DFT results

At the PET-MAD-S 1.6 (machine-learned potential) level, a neutral Hf vacancy (site 2 of 3) in Hf5TiC2N4 in P-3m1 (36-atom cell, from the pure elements) shows a formation energy of 1.96 eV.

According to r2SCAN, a neutral v_V center (site 3 of 5) in IrMoV14 in P4/mmm, No. 123 (32-atom supercell, referenced to the pure elements) has a formation energy of 2.27 eV.

At the PBEsol level, a neutral In_Hf center in Hf6InN in R-3, No. 148 (32-atom supercell, referenced to the pure elements) shows a formation energy of 0.73 eV.

At the vdW-DF3-opt1 level, a neutral V_Se center (site 1 of 3) in ordered Cd0.75Zn0.25Se0.75Te0.25 in Pmm2, No. 25 (32-atom supercell, referenced to the pure elements) (remark: doubtful: it includes the strain energy of another functional's geometry) shows a formation energy of 2.74 eV.

According to r2SCAN+rVV10, a neutral Cl vacancy (site 2 of 2) in KLaIn2Cl6 in R3 (30-atom cell, from the pure elements) (remark: doubtful: it includes the strain energy of another functional's geometry) has a formation energy of 4.10 eV.

According to PBEsol, a neutral Sn_Zn center (site 1 of 2) in ordered ZnSn0.5Si0.5N2 in I-4, No. 82 (40-atom supercell, referenced to the pure elements) has a formation energy of 3.20 eV.

According to vdW-DF3-opt2, a neutral V_B center in B4Ir5La2 in Fmmm, No. 69 (33-atom supercell, referenced to the pure elements) (remark: doubtful: it includes the strain energy of another functional's geometry) has a formation energy of 1.01 eV.

According to r2SCAN, a neutral In_Ba center (site 1 of 3) in Ba4In2O in P21/m, No. 11 (28-atom supercell, referenced to the pure elements) has a formation energy of 1.39 eV.

According to PBEsol, a neutral In_Ga center in famatinite-type In0.75Ga0.25As in I-42m, No. 121 (32-atom supercell, referenced to the pure elements) has a formation energy of 0.24 eV.

According to PBEsol, a neutral In_Mg center (next to 1 Ga, 7 In and 4 Mg) in Ga2In3Mg4 in C2/m, No. 12 (36-atom supercell, referenced to the pure elements) has a formation energy of 0.29 eV.

According to HSE06, a neutral V_La center (site 1 of 2) in AsGe5La8 in I-4, No. 82 (28-atom supercell, referenced to the pure elements) (remark: doubtful: it includes the strain energy of another functional's geometry) has a formation energy of 2.95 eV.

At the HSE06 level, a neutral V_Te center (site 1 of 5) in SeTe5Zn6 in Pm, No. 6 (24-atom supercell, referenced to the pure elements) (remark: doubtful: it includes the strain energy of another functional's geometry) shows a formation energy of 3.53 eV.

According to OFR2, a neutral V_P center (site 2 of 2) in Al6As4GaP3 in P-1, No. 2 (28-atom supercell, referenced to the pure elements) (remark: doubtful: it includes the strain energy of another functional's geometry) has a formation energy of 0.87 eV.

At the AM05 level, a neutral V_Li center in Ge2LaLi in Pnma, No. 62 (32-atom supercell, referenced to the pure elements) (remark: doubtful: it includes the strain energy of another functional's geometry) shows a formation energy of 1.23 eV.

According to HSE06, a neutral v_Cl center in Cl6GeTlV in P312, No. 149 (27-atom supercell, referenced to the pure elements) (remark: doubtful: it includes the strain energy of another functional's geometry) has a formation energy of 2.09 eV.

According to r2SCAN+rVV10, a neutral Cu_V center in Al2Cu5V in Pmmm, No. 47 (32-atom supercell, referenced to the pure elements) has a formation energy of 0.08 eV.

According to BLYP, a neutral Al_Sn center in AlSc6Sn in P4/mmm, No. 123 (32-atom supercell, referenced to the pure elements) (remark: doubtful: it includes the strain energy of another functional's geometry) has a formation energy of 0.14 eV.

At the rev-vdW-DF2 level, a neutral C vacancy (site 8 of 8) in Hf5Zr3C8 in P3m1 (48-atom cell, from the pure elements) (remark: doubtful: it includes the strain energy of another functional's geometry) shows a formation energy of 1.07 eV.

At the HSE06 level, a neutral Ge vacancy (4-fold site) in Ba2Pt4NiGe3 in P-4m2 (30-atom cell, from the pure elements) (remark: doubtful: it includes the strain energy of another functional's geometry) shows a formation energy of 1.43 eV.

According to r2SCAN+D3(BJ)-ATM, a neutral V_Al center in AlB8Ta3 in P6/mmm, No. 191 (48-atom supercell, referenced to the pure elements) (remark: doubtful) has a formation energy of -0.26 eV.

At the r2SCAN level, a neutral Zr_Sc center (site 3 of 4) in Al2Sc9Zr in P4/mmm, No. 123 (24-atom supercell, referenced to the pure elements) shows a formation energy of 0.02 eV.

At the PET-OMat-S (machine-learned potential) level, a neutral Sb_Ga center (site 2 of 5) in Ga5InP3Sb3 in P1, No. 1 (24-atom supercell, referenced to the pure elements) shows a formation energy of 1.53 eV.

At the SCAN+rVV10 level, a neutral F vacancy (site 2 of 2) in post-perovskite NaZnF3 in Cmcm (30-atom cell, from the pure elements) (remark: doubtful: it includes the strain energy of another functional's geometry) shows a formation energy of 5.96 eV.

According to HSE06, a neutral S vacancy (next to 4 Cd) in Cd3Zn3S2Se4 in P3m1 (48-atom cell, from the pure elements) has a formation energy of 2.98 eV.

At the PBEsol level, a neutral V_Zn center in Ag3Al4Ba2Zn in P-4m2, No. 115 (40-atom supercell, referenced to the pure elements) shows a formation energy of 1.06 eV.

According to PBEsol, a neutral V_Sn center (12-fold site) in Pd4Sn7Sr3 in P-1, No. 2 (28-atom supercell, referenced to the pure elements) has a formation energy of 1.29 eV.

At the r2SCAN level, a neutral V_Cd center (site 2 of 4) in ordered Cd0.8Zn0.2S0.6Se0.4 in Cm, No. 8 (30-atom supercell, referenced to the pure elements) shows a formation energy of 3.81 eV.

According to SCAN+rVV10, a neutral Ag_Ni center (4-fold site) in AgNi5Te8 in I-4m2, No. 119 (28-atom supercell, referenced to the pure elements) (remark: doubtful: it includes the strain energy of another functional's geometry) has a formation energy of -0.06 eV.

At the PBEsol level, a neutral V_O center (1-fold site) in β-ferrous sulfate (48-atom supercell, referenced to the pure elements) shows a formation energy of 2.78 eV.

According to r2SCAN, a neutral Mg-on-Zr antisite in MgZrPdAg in F-43m (32-atom cell, from the pure elements) has a formation energy of 0.02 eV.

At the MACE-MPA-0 (machine-learned potential) level, a neutral Te vacancy (next to 3 Zr) in a sheet of Zr2VTe6 (27-atom cell, from the pure elements) shows a formation energy of 1.63 eV.

According to PBEsol, a neutral Mo_Ta center (next to 10 Co, 3 Ni and 3 Ta) in Co8MoNiTa2 in P3m1, No. 156 (36-atom supercell, referenced to the pure elements) has a formation energy of 0.84 eV.